DFT results

* La2Rh2Au (Cmmm), (110) surface, 3.8 Å film: GGA-PBEsol work function 2.86 eV
* LaCoPO (P4/nmm, No. 129), (100) surface, d_slab = 9.7 Å: LDA work function 3.88 eV
* KNa2Sb, (110) surface slab, ~8 Å thick, outermost Na replaced by Ag: N12 work function 3.25 eV
* ScHfAu4, (010) surface slab, ~9 Å slab cut parallel to {100} of the tetragonal parent structure, with Hg occupying the outermost Au sites: WC work function 2.79 eV
* V4Pd5, (001) surface slab, ~7 Å thick, outermost Pd replaced by Ni: GGA-PBEsol work function 4.29 eV
* Ir2PdSn4 (R-3m, No. 166), (10-11) surface, d_slab = 3.6 Å: r2SCAN+D3(BJ)-ATM work function 4.31 eV
* AgCu (P4/nmm, No. 129), (101) surface, d_slab = 8.3 Å: HISS work function 4.18 eV
* TaNi2Al (Fm-3m, No. 225), (110) surface, d_slab = 10.5 Å: GGA-PBEsol work function 4.51 eV
* Mn2AuC (R-3m, No. 166), (11-20) surface, d_slab = 8.6 Å: r²SCAN (remark: doubtful) work function 4.30 eV
* Ge2Te3 (R-3m, No. 166), 2D form, thickness 1 layer: r2SCAN+rVV10 work function 4.99 eV
* SrTl3, (111) surface slab, ~8 Å thick, outermost Sr replaced by Ca: HSEsol work function 3.56 eV
* Ca5Mg4Y (P4/mmm), (101) surface, 7.6 Å film: GGA-PBEsol (remark: doubtful: the cells may differ in a second way, such as a distortion that only some of them made, so their differences needn't come from the stated change) work function 2.93 eV
* LuCu2Si2 (I4/mmm, No. 139), (100) surface, d_slab = 5.8 Å: HSE06 work function 4.32 eV
* NiCu5 (Amm2, No. 38), (010) surface, d_slab = 7.5 Å: LDA work function 4.75 eV
* Ba4Mg3Ag (P4/mmm, No. 123), (110) surface, d_slab = 5.9 Å: HSE06 work function 2.29 eV
* Y2ZrZn3 (P-3m1, No. 164), (10-10) surface, d_slab = 8.4 Å: HSE06 work function 3.06 eV